Calculated properties

harmonic transition-state theory on optB88-vdW//rev-vdW-DF2 predicts that dissociation of adsorbed OH into H* and O* on Ir(111) at an O precoverage of 5.8 nm⁻² (slab area 1.03 × 10⁻¹⁴ cm² per cell) (remark: the same calculation in rev-vdW-DF2 missed its lab check on clean surfaces' barriers; the barrier may be too high, as the path starts above the reactants' lowest state) has a log10(k_1/s⁻¹), forward step, T = 200 °C of -1.8, a log10(k_1/s⁻¹), forward step, T = 300 °C of 0.7, a log10(k_1/s⁻¹), forward step, T = 400 °C of 2.5 and a base-10 logarithm of the per-site reverse rate constant in s⁻¹ at 300 °C and unit coverages of 2.8.
harmonic transition-state theory on r2SCAN+rVV10//rev-vdW-DF2 predicts that the reaction TiBr4* + AlCl3* → AlBrCl3* + TiBr3* on Al-terminated γ-TiAl(110) (remark: the same calculation in rev-vdW-DF2 missed its lab check on barriers; close to its periodic image, so may depend on the cell's size; the slab's lower magnetic state isn't used; further bonds break past the saddle) has a log10 of the forward rate constant in site⁻¹ s⁻¹ at 200 °C and unit coverages of 2.3, a log10 of the forward rate constant in site⁻¹ s⁻¹ at 300 °C and unit coverages of 4.0 and a log10 of the forward rate constant in site⁻¹ s⁻¹ at 400 °C and unit coverages of 5.2.
harmonic transition-state theory on optB88-vdW//rev-vdW-DF2 predicts that the bimolecular step Ti(N(CH3)2)2Cl2(ad) + Al(CH3)3(ad) → Ti(N(CH3)2)2Cl(ad) + Al(CH3)3Cl(ad) on the Al-terminated Al3Ti(110) slab (remark: the same calculation in rev-vdW-DF2 missed its lab check on barriers; only an estimate, as no saddle converged) has a log10 of the forward rate constant in site⁻¹ s⁻¹ at 200 °C and unit coverages of 9.4, a log10 of the forward rate constant in site⁻¹ s⁻¹ at 300 °C and unit coverages of 10.6, a log10 of the forward rate constant in site⁻¹ s⁻¹ at 400 °C and unit coverages of 11.5 and a base-10 logarithm of the per-site reverse rate constant in s⁻¹ at 300 °C and unit coverages of 10.5.
harmonic transition-state theory on rev-vdW-DF2 predicts that decomposition of adsorbed MoO(C6H6) to adsorbed MoO and adsorbed C6H6 on the Mo(321) surface (remark: this method missed its lab check on barriers; no saddle was found on the path) has a log10(k_1/s⁻¹), forward step, T = 200 °C of 9.1, a log10(k_1/s⁻¹), forward step, T = 300 °C of 9.9, a log10(k_1/s⁻¹), forward step, T = 400 °C of 10.6 and a base-10 logarithm of the per-site reverse rate constant in s⁻¹ at 300 °C and unit coverages of 11.5.